First-principles data

Compound, Space group, System, Theory, "Distance from the P atom to its nearest neighbour, O (charge +1) [Å]", Displacement of the P atom from the lattice site (charge +1) [Å], "Distance from the P atom to its nearest neighbour, Zn (charge 0) [Å]", Displacement of the P atom from the lattice site (charge 0) [Å], "Distance from the P atom to its nearest neighbour, Zn (charge -1) [Å]", Displacement of the P atom from the lattice site (charge -1) [Å]
MgZnO2, "Pmc2_1, #26", "P atom occupying an O lattice site, an ordered alloy, on the 2a site with 2 Mg + 2 Zn neighbours at a mean 1.98 Å", DFT-HSE06, 1.79, 0.54, 2.24, 0.10, 2.21, 0.04